DFT results

Formula & Space group & Method & Result \\
\hline
CaCuF5 & C2/c & r2SCAN & minimum Cu–F interatomic distance 1.84 Å; minimum Ca–F interatomic distance 2.20 Å \\
BaSeF & C2/m & r2SCAN+rVV10 & shortest Se–Se bond length 2.37 Å; minimum Ba–F interatomic distance 2.66 Å \\
monoclinic CdZn$_2$S$_3$ & Cc & r2SCAN & minimum Zn–S interatomic distance 2.33 Å; minimum Cd–S interatomic distance 2.52 Å \\
monoclinic Ca$_6$Se$_5$S & C2/m & r2SCAN+rVV10 & minimum Ca–S interatomic distance 2.89 Å; minimum Ca–Se interatomic distance 2.93 Å \\